Calculated properties

crystal & symmetry & system & theory & remark & result \\
\hline
hydroxylated wurtzite ZnO(0001) surface with 5.6 OH per nm² in bridge sites & - & surface Zn atom (bonded to 4 O; 1.3 Å below the adsorbate-free surface's top heavy atom; Zn-O 1.98 to 2.10 Å) beside the adsorbed product of the step OH* + AcOH → OAc* + H2O, adsorbate coverage of 0.92 per nm² & PBEsol ΔSCF on r²SCAN+rVV10 geometries & the slab has an unscreened polarization field; the slab's own field lowers the top's lines by roughly 0.2 eV against the substrate's; the product may have lower forms & Zn 2p3/2 binding energy shift relative to the substrate peak 0.66 eV \\
magnesium monoxide & - & substitutional hafnium impurity at the magnesium site (Hf_Mg), charge +1, spin 1/2, about D4h symmetry, nucleus: Hf with 6 O at 2.08 to 2.17 Å, part of the defect and with the most spin & r²SCAN on HSE06 geometries & hardly checked against measurements for such a metal; the orbital term is left out, and may be large; the isotropic part lacks core polarization & ¹⁷⁷Hf isotropic hyperfine parameter a_iso -95.9 MHz; dipolar ¹⁷⁷Hf hyperfine coupling constant T (A∥ = a_iso + 2T) -15.2 MHz \\
gaseous Sb(NHMe)3 & - & name: tris(methylamido)antimony & binary-encounter-Bethe (BEB) theory on Hartree-Fock orbitals with an ωB97M-V threshold & not checked against measurements & electron-impact ionisation rate coefficient for Maxwellian electrons at kT = 2 eV 7.6e-16 m³/s; electron-impact ionisation rate coefficient for Maxwellian electrons at kT = 3 eV 5e-15 m³/s; electron-impact ionisation rate coefficient for Maxwellian electrons at kT = 5 eV 2.9e-14 m³/s; electron-impact ionisation rate coefficient for Maxwellian electrons at kT = 10 eV 1.4e-13 m³/s \\
alpha-aluminum(III) oxide & - & substitutional sulfur impurity at the oxygen site (S_O), charge state +4, S relaxed off-center, resembling an interstitial–vacancy pair & DFT-PBEsol & - & sulfur–aluminum separation (2nd closest Al atom neighbouring S or its initial position) 2.39 Å; S–Al bond-stretching force constant k (2nd closest Al among the neighbours of S and of its original site) 5.7 eV/Å²; d(S–Al) for the 3rd closest Al neighboring S or its starting site 2.91 Å; S–Al bond-stretching force constant (3rd closest Al atom among the neighbours of S and of its original site) 1.4 eV/Å²; distance r(S–Al) to the 4th nearest Al (counting atoms neighbouring S or its site before relaxation) 3.27 Å; S–Al stretching force constant for the 4th nearest Al among the neighbors of S and of its initial site 1.0 eV/Å² \\
OH-terminated amorphous InGaZnO4 (6.9 OH nm⁻²) & - & band of the Ga-O stretch of OH bonded to Ga (mixed with the Al-C stretch of CH3 bonded to Al; the higher in wavenumber of 2 such; 2 modes per cell) at the reacting site after the step O-H* + O-AlMe2* → (O)2AlMe* + CH4 (earlier: AlMe3 monomer binds at O-H and loses Me as CH4), cell area 1.2 nm² & rev-vdW-DF2 & not checked against measurements; one small patch, and a learned potential made the glass; the product may have lower forms & IR intensity per cell from the dynamic dipole normal to the surface 13 km/mol \\
single Nb atom on freestanding pristine monolayer SnS2 in the 1T phase & - & - & HSE06+rVV10 on r²SCAN+rVV10 geometries & not checked against measurements; may not be converged; assumes that the spin changes freely; a lower state that displaces an atom of the sheet isn't counted & Eb for penetration through the sheet, from the most stable site 1.98 eV \\
ordered In0.5Al0.5P & No. 115 & substitutional lithium impurity at the aluminum site (Li_Al) & DFT-r2SCAN & this charge state isn't settled & Q_Bader(Li), q = +2 0.88 e; Q_Bader(Li), q = -2 0.86 e \\
P substituting for Ni at the coincidence interface of Pnma NiSi(010) with Ta-terminated WC-type TaN(0001) & - & substituting for Ni 0.8 Å from the interface plane, one solute atom per 1.42 nm², matched at 5:19 surface cells, rotated by 7.4°, TaN strained by 3.5% and -3% & DFT-r2SCAN & not checked against measurements; an idealized interface, with no sites tried inside the TaN & segregation energy relative to a substitutional site in bulk NiSi (negative = favorable segregation) -1.93 eV \\
amorphous indium gallium zinc oxide with an atomic ratio of In:Ga:Zn = 1:4:1 & - & O atom (bonded to 1 In and 3 Ga; 2.93 Å from the defect) at an O vacancy holding one H (charge +1; as H on metal; the missing O was bonded to 1 In and 2 Ga; nearest metals Ga at 2.1 Å, In at 2.5 Å, Ga at 2.6 Å, Ga at 3.2 Å and Ga at 3.4 Å) & LAK on r²SCAN geometries & such values missed their lab check; a learned potential made the glass & C_Q(¹⁷O) 3.07 MHz \\
germanium & - & bismuth–sulfur defect pair (Bi_Ge–S_Ge), lowest-energy configuration for each charge state & DFT-HSE06 & - & algebraically smallest eigenvalue of Pij, the elastic dipole tensor, in the -1 charge state with EF at the valence-band edge (positive if the crystal expands) 2.0 eV; median eigenvalue of Pij for q = -1 and EF = Ev (positive = lattice expansion) 4.7 eV; elastic dipole tensor, max. principal value (q = -1, EF at VBM, > 0 for expansion) 13.5 eV \\
hydroxylated m-ZrO2(001) with 7.5 bridging OH/nm² & - & band of the bend of OH bonded to two Zr (mixed with the antisymmetric Zr-O stretch of OH bonded to two Zr; symmetric Zr-O stretch of OH bonded to two Zr; the 4th highest in wavenumber of 4 such; 5 modes per cell), cell area 1.1 nm² & rev-vdW-DF2 & not checked against measurements; less sure, as it couples to atoms that were held & IR intensity per cell from the dynamic dipole normal to the surface 1.3 km/mol \\
nitrided SiO2 on the (0001) and (000-1) faces of 4H-SiC & - & N atom (bonded to 3 Si at 1.72 to 1.73 Å; 4.5 Å from the defect's centre; 1.0 Å into the amorphous SiO2 from the interface at the Si face (0001) of 4H-SiC) at an O vacancy (charge 0; 3.9 Å into the amorphous SiO2 from the interface at the Si face (0001) of 4H-SiC) in a stack & DFT-HSE06 & one small model of the interface & N IAO charge (ground state) -1.13 e \\